Computed values

Formula  Case  Functional  Result
elementary step Mo(CH2CHCH2)4* + O* ⟶ Mo(CH2CHCH2)3(CH2CHCH)* + OH* on O-precovered Mo(110) at 9.1 O per nm²  1.75 nm² cell  rev-vdW-DF2  breaking C-H bond distance at the TS 1.72 angstrom; H···O distance in the TS geometry (bond making) 1.08 angstrom; ν‡ (magnitude of the imaginary frequency, fixed slab) 167 cm-1; Bader charge on the adsorbate in the transition state (net) -1.69 e; zero-point energy contribution to the forward activation barrier -0.25 eV
the reaction CHCCCHO* + O* → CHCCCO* + OH* on Ir(100)  -  rev-vdW-DF2  breaking C-H bond distance at the TS 1.46 angstrom; H···O distance in the TS geometry (bond making) 1.14 angstrom; ν‡ (magnitude of the imaginary frequency, fixed slab) 934 cm-1; Bader charge on the adsorbate in the transition state (net) -0.97 e; zero-point energy contribution to the forward activation barrier -0.16 eV
the reaction CH3CH2OH* → CH2CH2OH* + H* on Ru(0001) precovered with 1.3 dmbd per nm²  1.59 nm² cell, dmbd: 2,3-dimethylbutadiene  rev-vdW-DF2  breaking C-H bond distance at the TS 1.50 angstrom; ν‡ (magnitude of the imaginary frequency, fixed slab) 967 cm-1; Bader charge on the adsorbate in the transition state (net) -0.18 e; zero-point energy contribution to the forward activation barrier -0.15 eV
the reaction Rh(CH2CHCHCH2)(Cp)* → Rh(cyclo[CCHCHCHCH])(CH2CHCHCH2)* + H* on Rh(211) precovered with 7.9 NH per nm²  1.78 nm² cell  rev-vdW-DF2  breaking C-H bond distance at the TS 1.70 angstrom; ν‡ (magnitude of the imaginary frequency, fixed slab) 657 cm-1; Bader charge on the adsorbate in the transition state (net) -0.42 e; zero-point energy contribution to the forward activation barrier -0.21 eV
loss of one H atom from adsorbed CH3CH(CH3)CH3 to the surface, forming CH3C(CH3)CH3* and H*, on Al-terminated NiAl(100)  -  rev-vdW-DF2  breaking C-H bond distance at the TS 1.59 angstrom; ν‡ (magnitude of the imaginary frequency, fixed slab) 1173 cm-1; Bader charge on the adsorbate in the transition state (net) -0.81 e; zero-point energy contribution to the forward activation barrier -0.17 eV